Formula  Symmetry  Theory  in-plane electron effective mass [mₑ]  Electron density-of-states effective mass [mₑ]  Nc at 300 K [per cm³]  Energy offset of the second conduction band from the first [eV]  Hole effective mass [mₑ]  in-plane hole effective mass [mₑ]
Li2HPO3·H2O  P21/c  r2SCAN+rVV10  2.0  2.0  7e+19  0.00  3.8  9.8
Br7K  Cmcm  r2SCAN+rVV10  5.5  8.8  6.5e+20  0.00  1.1  0.71